Simulation summary

With HISS, we obtain for the (001) surface plane of Ba2MgO3 (barium magnesium oxide) [C2/c] (film thickness 12.5 Å) an EA of 1.04 eV.

Calculations on InAl4P3As2 [Imm2] with HSE06 yield a unit-cell parameter a of 3.983 Å, a b-axis lattice constant of 19.91 Å, a cell parameter along the c axis of 5.638 Å, a density ρ of 3.458 g/cm³, a nearest-neighbor distance averaged over all atoms of 2.398 Å and a mean interatomic distance between aluminum and its 4 nearest neighbouring atoms of 2.416 Å.

With MGGAC, we obtain for the (001) surface plane of NbVB (niobium vanadium boride) [I4/mmm] (film thickness 19.5 Å) a N(E) within ~0.2 eV of E_F of 0.615 states/eV per atom.

With BLYP, we obtain for the (010) surface plane of intermetallic Ca2Pd2Bi [C2/c] (film thickness 11.3 Å) a N(E) within ~0.2 eV of E_F of 0.438 states/eV per atom.

Calculations on PbBAsO5 [P3_1] with PBEsol0 yield a calculated largest gap near E_F of 5.834 eV and a calculated energy gap between occupied and unoccupied states of 5.834 eV.

Calculations on a neutral native Ag interstitial in intermetallic Ba2AgZn4Al3 [P-4m2] (40 atoms/cell) with r²SCAN yield a N(E) within ~0.4 eV of E_F of 0.437 states/eV per atom.

Calculations on a Cl dopant on an O site (site 3 of 3) in double perovskite Sr2InSbO6 (1-in-24 replacement) with SevenNet-0+D3(BJ) (machine-learned potential) yield a substitution energy E_sub of 2.47 eV.

Calculations on the (110) surface plane of intermetallic MgPd2Zn [P4/mmm] (film thickness 6.2 Å) with PBEsol (remark: doubtful) yield a N(E) within ~0.2 eV of E_F of 0.398 states/eV per atom.

Calculations on a Ga dopant on an As site in silver orthoarsenate (Ag3AsO4) [P-43n] (1-in-4 replacement) with HSE06 yield a N(E) within ~0.4 eV of E_F of 0.350 states/eV per atom.

Calculations on C15 LaCo2 [Fd-3m] with r²SCAN (remark: doubtful: two programs disagree under PBEsol) yield a near-E_F spin polarization of -48.75 %.

Calculations on the (11-20) surface of TiRhZn [P-3m1] (4.3 Å film) with PET-MAD-S 1.6 (machine-learned potential) yield a specific surface energy of 1.65 J/m².

With PET-MAD-S 1.6 (machine-learned potential), we obtain for intermetallic Ta2Mo9 [P-1] an E_form of -0.09 eV atom⁻¹.